DFT results

In5 La4 Y1 [P4/mmm], (101) surface plane, 11.2 Å film | PBEsol | density of states N(E) averaged over approximately E_F ± 0.2 eV: 1.064 states/eV per atom
YScAg4 [Cmmm], (100) surface, 10.2 Å film | r2SCAN | density of states N(E) averaged over approximately E_F ± 0.2 eV: 0.595 states/eV per atom
LiNi2Si [Fm-3m], (110) surface, 3.9 Å film | r2SCAN | density of states N(E) averaged over approximately E_F ± 0.2 eV: 0.318 states/eV per atom
N4 Nb1 Ti4 [I4/m], (100) surface plane, 10.0 Å film | r2SCAN | density of states N(E) averaged over approximately E_F ± 0.2 eV: 0.522 states/eV per atom
Mg5Pt6In [Immm], (001) surface, 6.3 Å film | LDA | density of states N(E) averaged over approximately E_F ± 0.2 eV: 0.374 states/eV per atom
Ga1 Y1 Zr2 [Cmcm] | r²SCAN+SOC | density of states N(E) averaged over approximately E_F ± 0.2 eV: 1.053 states/eV per atom
Ag2 C1 Sc2 [R-3m], (10-11) surface plane, 11.2 Å film | PBEsol | density of states N(E) averaged over approximately E_F ± 0.2 eV: 0.644 states/eV per atom
C1 N1, (010) slab, about 11 Å thick, with Si for the outermost C | N12 | density of states N(E) averaged over approximately E_F ± 0.2 eV: 0.171 states/eV per atom
Al1 Pt5 [P-62m], (10-10) surface plane, 4.1 Å film | HSE06 | density of states N(E) averaged over approximately E_F ± 0.2 eV: 0.850 states/eV per atom
Ba1 Ni3 [R-3m] | PBEsol+SOC | density of states N(E) averaged over approximately E_F ± 0.2 eV: 1.067 states/eV per atom
Ce1 Pt1 Si1 [I4_1md], (100) surface plane, 8.1 Å film | r2SCAN | density of states N(E) averaged over approximately E_F ± 0.2 eV: 2.102 states/eV per atom
Ca1 Ge1 Pt1 Si2 [I4mm], (100) surface plane, 12.8 Å film | WC | density of states N(E) averaged over approximately E_F ± 0.2 eV: 0.345 states/eV per atom
Fe3 Ga2 [R-3m] | LDA | density of states N(E) averaged over approximately E_F ± 0.2 eV: 0.698 states/eV per atom | spin polarization near the Fermi level: -24.56 % | maximum local spin moment: 2.093 Bohr magnetons
Mo1 V1 [Fd-3m], (110) surface plane, 10.8 Å film | PBEsol | density of states N(E) averaged over approximately E_F ± 0.2 eV: 0.961 states/eV per atom
Ti4CuGaN2 [P-6m2], (11-20) surface, 5.9 Å film | PBEsol | density of states N(E) averaged over approximately E_F ± 0.2 eV: 0.721 states/eV per atom
Al4 Co1 Ni2 [R-3m], (0001) surface plane, 12.9 Å film | HSE06 | density of states N(E) averaged over approximately E_F ± 0.2 eV: 0.125 states/eV per atom